Calculated properties

Crystal	Case	Theory	Result
monoclinic gallium sesquioxide	(Al_Ga–Be_Ga) defect complex, charge +1, spin 1, on the Ga site with 4 O at a mean 1.84 Å and the Ga site with 6 O at a mean 2.00 Å, about C1 symmetry, nucleus: Ga with 6 O at 1.91 to 2.18 Å, 2.18 Å from the atom with the most spin	HSE06 hybrid DFT	CQ(⁶⁹Ga) 27.6 MHz; nuclear quadrupole coupling asymmetry η 0.21; spin density integrated over the atom's Voronoi cell -0.006 electrons; s contribution to the site's PAW-sphere spin magnetisation -0.002 electrons; PAW-sphere p spin population of the atom -0.004 electrons
α-gallium mononitride	(Sc_Ga–Va_N) defect complex, charge +2, spin 1/2, about Cs symmetry, nucleus: Ga with 3 N at 1.88 to 1.89 Å, 3.35 Å from the atom with the most spin	r2SCAN on HSE06 geometries	CQ(⁶⁹Ga) 88.5 MHz; spin density integrated over the atom's Voronoi cell 0.112 electrons